ZnBeTeS (Cm)
functional: DFT (PBEsol)
vL (polycrystal): 4.947 km/s
aggregate shear-wave velocity VS: 2.789 km/s
elastic-constant Debye temperature TD: 338.6 K

Pd3Al2GaO6 (C2/m)
functional: DFT (PBEsol)
vL (polycrystal): 6.751 km/s
aggregate shear-wave velocity VS: 3.609 km/s
elastic-constant Debye temperature TD: 546.3 K

ordered Ta0.5Nb0.5W0.5Mo0.5 (F-43m)
functional: PET-OMAD-S (machine-learned potential)
vL (polycrystal): 4.578 km/s
aggregate shear-wave velocity VS: 2.025 km/s
elastic-constant Debye temperature TD: 267.6 K

CuPt6Sb (Fm-3m)
functional: PET-OMat-S (machine-learned potential)
vL (polycrystal): 3.798 km/s
aggregate shear-wave velocity VS: 1.568 km/s
elastic-constant Debye temperature TD: 210.4 K

Cu2AlGaTe4 (I-4)
functional: PBEsol+U
vL (polycrystal): 3.984 km/s
aggregate shear-wave velocity VS: 2.133 km/s
elastic-constant Debye temperature TD: 236.4 K

VPSe (Immm)
functional: DFT (PBEsol)
vL (polycrystal): 6.610 km/s
aggregate shear-wave velocity VS: 3.954 km/s
elastic-constant Debye temperature TD: 530.2 K

Co4AgTi (F-43m)
functional: MACE-MPA-0 (machine-learned potential)
vL (polycrystal): 5.643 km/s
aggregate shear-wave velocity VS: 2.885 km/s
elastic-constant Debye temperature TD: 412.0 K

AgCa2Sb (Fm-3m)
functional: DFT-LDA
vL (polycrystal): 4.108 km/s
aggregate shear-wave velocity VS: 2.350 km/s
elastic-constant Debye temperature TD: 268.3 K

MnLuNO (P4/mmm)
functional: DFT (PBEsol)
remark: not the ground state
vL (polycrystal): 5.813 km/s
aggregate shear-wave velocity VS: 3.478 km/s
elastic-constant Debye temperature TD: 505.1 K

PtNiRh4La2B2 (I4/mmm)
functional: DFT (PBEsol)
vL (polycrystal): 4.962 km/s
aggregate shear-wave velocity VS: 2.399 km/s
elastic-constant Debye temperature TD: 325.7 K

CoVSi (F-43m)
functional: PET-OMat-S (machine-learned potential)
vL (polycrystal): 7.430 km/s
aggregate shear-wave velocity VS: 4.068 km/s
elastic-constant Debye temperature TD: 570.3 K

PdMoTiZr (F-43m)
functional: EAM (force field)
vL (polycrystal): 5.197 km/s
aggregate shear-wave velocity VS: 2.209 km/s
elastic-constant Debye temperature TD: 283.4 K

Co3RhAs4 (Pm)
functional: DFT (PBEsol)
vL (polycrystal): 5.682 km/s
aggregate shear-wave velocity VS: 3.025 km/s
elastic-constant Debye temperature TD: 422.6 K

Pt3Fe2Mn (P2/m)
functional: DFT (PBEsol)
remark: not the ground state
vL (polycrystal): 4.702 km/s
aggregate shear-wave velocity VS: 2.527 km/s
elastic-constant Debye temperature TD: 351.4 K

GaPtTa (F-43m)
functional: PET-OMAD-S (machine-learned potential)
vL (polycrystal): 4.439 km/s
aggregate shear-wave velocity VS: 2.196 km/s
elastic-constant Debye temperature TD: 280.2 K

CdMgZnTe3 (Cc)
functional: DFT (PBEsol)
vL (polycrystal): 3.503 km/s
aggregate shear-wave velocity VS: 1.745 km/s
elastic-constant Debye temperature TD: 184.2 K